Y2AlSc4N7 (space group C2/m, No. 12); revPBE; calculated band gap: 0.28 eV
Ga4LuIn3O12 (space group R3, No. 146); r2SCAN meta-GGA; calculated band gap: 2.53 eV
NiGe (space group R-3m, No. 166), (11-20) face, 9.8 Å film; DFT-LDA; calculated band gap: 0.00 eV
NbWMo2 (space group Cmm2, No. 35); DFT (PBEsol); calculated band gap: 0.00 eV
ZnSnO3 (space group C2/m), (001) surface, 12.0 Å film; DFT (PBE); calculated band gap: 1.54 eV [measured: ZnSnO3 (phase not stated): band gap = 3.5 eV (1e+20 carriers per cm³)]
SrLaCuO4 (space group I4mm, No. 107); vdW-DF-cx; calculated band gap: 0.00 eV
Pb3Hf2TiO9 (space group P3m1); DFT (PBEsol); calculated band gap: 2.75 eV
SnSiO4 (space group Pnc2, No. 30); DFT (PBEsol); calculated band gap: 2.44 eV